First-principles data

clean TiN(100) surface, surface Ti atom (bonded to 5 N, and to O of the adsorbate; 0.2 Å above the adsorbate-free surface's top heavy atom) beside intact adsorbed MeCHO, coverage 0.86 per nm² by PBEsol ΔSCF on r2SCAN+rVV10 geometries (remark: its lab check passed, but had no case like this; its calibration, in a metal, may not carry over) → EB(Ti 2p3/2) (EF = 0, calibrated to one experimental line) 455.38 eV
monoclinic ZrO2(010) sandwiched between TiN(001) electrodes with an excess of 5.5 O atoms/nm², Ti atom (bonded to 1 O at 1.97 Å and 5 N at 2.08 to 2.18 Å; 4.2 Å from the defect's centre; in the electrode's outer plane) at H on O's site (2.0 Å into the monoclinic ZrO2(010) from the electrode's outer plane) in a stack by r2SCAN ΔSCF (remark: atoms' shifts narrowly missed their lab check; one small model of the interface; includes a wider rearrangement of the stack; atoms move off their sites) → EB(Ti 2p3/2) relative to EF, calibrated to one measured peak 455.83 eV, ΔEB(Ti 2p) relative to the electrode-interior average without the defect 0.79 eV
clean C54-TiSi2(001), surface Ti atom (bonded to 8 Si, and to F of the adsorbate; 0.1 Å above the adsorbate-free surface's top heavy atom) beside intact adsorbed SiF4, coverage 0.64 per nm² by PBEsol ΔSCF on r2SCAN+rVV10 geometries (remark: its lab check passed, but had no case like this; the thin slab distorts; the surface is metastable, as it has a lower form; its calibration, in a metal, may not carry over; a bond of the surface opens) → EB(Ti 2p3/2) (EF = 0, calibrated to one experimental line) 454.15 eV
bare (010) surface of NiSi (space group Pnma, b < a and b < c), Ti atom (in Cl3Ti; bonded to 3 Cl, and to 3 Si and 4 Ni of the surface) of reacted TiCl4 (split into Cl3Ti (on Ni and Si) and Cl (on Si)), coverage 0.89 per nm² by RPBE ΔSCF on r2SCAN+rVV10 geometries (remark: its lab check passed, but had no case like this; the thin slab distorts; the surface is metastable, as it has a lower form; its calibration, in a metal, may not carry over; other products may be lower; less sure for a transition metal in a compound) → EB(Ti 2p3/2) (EF = 0, calibrated to one experimental line) 454.50 eV
orthorhombic Hf0.5Zr0.5O2 capacitor with TiN(111) electrodes and an excess of 5.6 oxygen atoms per nm², Ti atom (bonded to 3 N at 2.07 to 2.10 Å and 2 O at 2.15 to 2.37 Å; 2.1 Å from the defect's centre; in the electrode's outer plane that the polarization points away from) at an O vacancy (1.3 Å outside the electrode's outer plane that the polarization points away from) in a stack by r2SCAN ΔSCF (remark: atoms' shifts narrowly missed their lab check; one small model of the interface; the oxide has a head-to-head domain wall) → EB(Ti 2p3/2) relative to EF, calibrated to one measured peak 454.78 eV, ΔEB(Ti 2p) relative to the electrode-interior average without the defect -0.37 eV
clean anatase TiO2(101) surface, surface Ti atom (bonded to 5 O, and to O of the adsorbate; 0.8 Å below the adsorbate-free surface's top heavy atom) beside reacted MoOCl4 (split into Cl3MoO (on O and Ti) and Cl (on Ti)), coverage 0.86 per nm² by PBEsol ΔSCF on r2SCAN+rVV10 geometries (remark: its lab check passed, but had no case like this; its calibration, in a metal, may not carry over; other products may be lower; less sure for a transition metal in a compound) → Ti 2p3/2 XPS peak position on a binding-energy scale zeroed at the adsorbate-free surface's vacuum level and calibrated with one measured line 462.84 eV
uncovered (0001) face of ruthenium, Ti atom (in C4H12N2Ti; bonded to 2 N, and to 4 Ru of the surface) of the adsorbed product of the step Ti(NMe2)3* → Ti(NMe2)2* + NMe2* (earlier: Ti(NMe2)4 dissociates at its bond to NMe2), coverage 0.99 per nm² by RPBE ΔSCF on r2SCAN+rVV10 geometries (remark: its lab check passed, but had no case like this; its calibration, in a metal, may not carry over; the product may have lower forms; less sure for a transition metal in a compound) → EB(Ti 2p3/2) (EF = 0, calibrated to one experimental line) 454.22 eV
amorphous HfO2 capacitor with TiN(001) electrodes and 5.2 excess O atoms per nm², Ti atom (bonded to 1 O at 2.00 Å and 5 N at 2.07 to 2.21 Å; 2.5 Å from the defect's centre; in the electrode's outer plane) at interstitial H (2.4 Å into the amorphous HfO2 from the electrode's outer plane) in a stack by LAK ΔSCF on r2SCAN geometries (remark: atoms' shifts narrowly missed their lab check; one small model of the interface; the stack has a lower, rebuilt form) → EB(Ti 2p3/2) relative to EF, calibrated to one measured peak 455.85 eV, ΔEB(Ti 2p) relative to the electrode-interior average without the defect 0.92 eV